ZrS2I2 (P-1), sheet, 1 layer
functional: LDA
ionisation energy: 6.21 eV

barium titanium selenide(11-20) surface (P3m1), 9.0 Å thin film
functional: HSE06
ionisation energy: 4.37 eV

Ga3AlN2As2 (Cm), (010) surface, 3.5 Å film
functional: HSE06
ionisation energy: 5.92 eV

CsTiSeS$_{2}$(110) surface (P-1), 13.7 Å thin film
functional: HSEsol
ionisation energy: 4.50 eV

MgSeO4 (I-4), (100) surface, 13.5 Å film
functional: r2SCAN
ionisation energy: 8.85 eV

thallium chloride(001) surface (Fm-3m), 15.8 Å thin film
functional: LAK
ionisation energy: 5.78 eV

Fe2P2O7 (C2/m), (010) surface, 8.0 Å film
functional: r2SCAN
remark: doubtful: the cells may differ in a second way, such as a distortion that only some of them made, so their differences needn't come from the stated change
ionisation energy: 4.26 eV

SnO2 (P-3m1), sheet, 1 layer
functional: r2SCAN
ionisation energy: 8.77 eV
experiment: SnO2 (P42/mnm): ionisation energy 7.9 eV (valence band maximum relative to vacuum)

Ga$_{2}$STe$_{2}$(100) surface (Imm2), 6.2 Å thin film
functional: HSEsol+SOC
ionisation energy: 6.03 eV

CsRbY2Se4 (P-6m2), (11-20) surface, 4.2 Å film
functional: PBEsol
ionisation energy: 5.09 eV

barium gallium selenide Ba$_{2}$GaSe (Cmcm), (001) surface, 4.5 Å thin film
functional: HSE06
remark: doubtful: this k-mesh is coarse for a metal
ionisation energy: 2.14 eV

Zr$_{3}$S$_{2}$Se$_{4}$, two-dimensional crystal
functional: r2SCAN
ionisation energy: 6.14 eV

Ba2ZnAsSb (P21/m), (100) surface, 14.9 Å film
functional: vdW-DF3-opt2
ionisation energy: 3.20 eV

HfPt$_{2}$S$_{2}$Se$_{4}$ (C2/m), two-dimensional crystal, 1-layer
functional: HSE06+D3
ionisation energy: 6.00 eV

potassium antimonide K$_{3}$Sb$_{2}$ (C2/c), (110) surface, 6.4 Å thin film
functional: r2SCAN
ionisation energy: 1.59 eV

Sn$_{3}$SeTe$_{2}$(11-20) surface (P-3m1), 8.7 Å thin film
functional: MGGAC
ionisation energy: 4.96 eV

Cs$_{2}$MoOBr$_{5}$(100) surface (I4mm), 15.0 Å thin film
functional: HISS
ionisation energy: 7.43 eV

manganese hafnium fluoride MnHfF$_{6}$ (R-3), (10-10) surface, 8.3 Å thin film
functional: PBEsol
ionisation energy: 6.03 eV

Ba2Y2O5 (C2/m), (010) surface, 8.5 Å film
functional: HSE06
ionisation energy: 4.29 eV

CsCaSbCl$_{6}$(11-20) surface (P312), 14.0 Å thin film
functional: BLYP
ionisation energy: 6.52 eV

strontium ruthenium iron oxide SrRuFeO$_{6}$ (P312), (11-20) surface, 5.0 Å thin film
functional: r2SCAN+rVV10
ionisation energy: 5.98 eV

InGaNAs(11-20) surface (R3m), 9.3 Å thin film
functional: TM
ionisation energy: 4.67 eV

Mg2C3 (Pnnm), (100) surface, 10.5 Å film
functional: HSE12s
ionisation energy: 5.09 eV

LiLa2O3H (Immm), (010) surface, 9.3 Å film
functional: PBEsol
ionisation energy: 3.55 eV